DFT results

tetragonal ordered ScBiTe0.5Se0.5 (P4mm, No. 99) by HSE12s (remark: doubtful: it includes the strain energy of another functional's geometry) => formation energy referenced to the P4/nmm phases of ScBiTe and ScBiSe 23.33 meV per atom
tetragonal ordered ScBiTe0.75Se0.25 (I4mm, No. 107) by r²SCAN+SOC (remark: doubtful: it includes the strain energy of another functional's geometry) => formation energy referenced to the P4/nmm phases of ScBiTe and ScBiSe 13.10 meV per atom